1. NiTeO$_4$ (110) surface [No. 74], 4.3 Å thick film: HSE06 (remark: not the ground state) ionization potential 7.48 eV
2. SrZnAsF (100) surface [No. 129], 6.1 Å thick film: GGA-PBEsol ionization potential 3.52 eV
3. Ga$_6$PAs$_5$ (010) surface [No. 8], 6.0 Å thick film: PBEsol+D3(BJ) ionization potential 5.15 eV
4. Hf$_4$TiSSe$_9$, ultrathin sheet: LDA ionization potential 5.78 eV
5. Bi$_2$Sb$_3$GaTe$_9$ [No. 8], ultrathin sheet, layer number N = 1: r2SCAN+D4 (remark: doubtful) ionization potential 5.17 eV
6. Cd4HgS2Se3 [R3m], (11-20) surface, 4.2 Å film: r²SCAN ionization potential 5.95 eV
7. ScBi$_3$O$_6$ (010) surface [No. 14], 6.2 Å thick film: r2SCAN+rVV10 ionization potential 5.68 eV
8. zinc-blende ZnPo (110) surface, 11.1 Å thick film: optB86b-vdW ionization potential 4.84 eV
9. GeS$_2$ (010) surface [No. 43], 20.7 Å thick film: HSE06 ionization potential 6.98 eV
10. orthorhombic SiP$_2$ [No. 62], ultrathin sheet, 2-layer-thick film: rVV10 ionization potential 5.69 eV
11. SrS$_3$ (010) surface [No. 41], 16.1 Å thick film: LDA ionization potential 5.08 eV
12. In5GaSb6 [C2], (100) surface, 13.7 Å film: r²SCAN ionization potential 4.71 eV
13. ZrBrCl, substitutional Se on the Cl site (Se$_\text{Cl}$) in a sheet, 25% Se doping: HISS (remark: doubtful) ionization potential 5.09 eV
14. KTlCu$_2$Cl$_4$ (010) surface [No. 23], 11.0 Å thick film: WC ionization potential 5.93 eV
15. Ga3AlAs3Sb [R3m], (11-20) surface, 8.2 Å film: r²SCAN ionization potential 5.15 eV
16. Si-III (110) surface, slab thickness 7.0 Å, H-passivated: GGA-PBEsol ionization potential 4.66 eV
17. TaO$_2$ (010) surface [No. 14], 7.2 Å thick film: HSE06 ionization potential 4.70 eV
18. InGaSTe [No. 160], ultrathin sheet, layer number N = 1: TM (remark: doubtful) ionization potential 6.06 eV
19. Pt2SSe3, sheet: MVS (remark: doubtful) ionization potential 6.65 eV
20. Pb$_2$STe (11$\bar{2}$0) surface [No. 160], 6.4 Å thick film: LDA ionization potential 4.80 eV
21. Ba$_2$PI (11$\bar{2}$0) surface [No. 166], 9.4 Å thick film: HSE12+SOC ionization potential 3.51 eV
22. Pb2SnS2Te [P-3m1], (10-10) surface, 7.4 Å film: GGA-PBEsol ionization potential 5.07 eV
23. Pb2SSe [I41/amd], (110) surface, 8.5 Å film: LAK ionization potential 4.77 eV
24. MgZnS2 [Pnma], (001) surface, 20.6 Å film: PBEsol+D3(BJ) ionization potential 5.71 eV
25. Sr$_2$SbBr, thin film exposing the (001) face, ~10 Å thick ({100} of the parent cubic lattice), outermost Sb replaced by Bi: HISS ionization potential 4.32 eV
26. Ba4P2O [Cmce], (110) surface, 9.7 Å film: HSE06 ionization potential 2.74 eV
27. TiBr$_2$ [No. 12], ultrathin sheet, layer number N = 1: LDA ionization potential 4.47 eV
28. GeSi$_3$ (100) surface [No. 115], slab thickness 13.6 Å, H-passivated: r²SCAN ionization potential 4.66 eV
29. SrCoSeO$_6$ (11$\bar{2}$0) surface [No. 149], 4.9 Å thick film: GGA-PBEsol ionization potential 6.56 eV
30. scheelite-type SrCrO$_4$ (001) surface, 12.3 Å thick film: HSE06 ionization potential 8.10 eV
31. FeCN$_2$ (11$\bar{2}$0) surface [No. 194], 7.6 Å thick film: HSE06 (remark: not the ground state) ionization potential 5.22 eV
32. ZnVO$_3$ (001) surface [No. 2], 5.0 Å thick film: MS1 ionization potential 5.44 eV